First-principles data

crystal	space group	theory	calculated energy gap [eV]
ScNiInAl4	P4/mmm	r2SCAN	0.00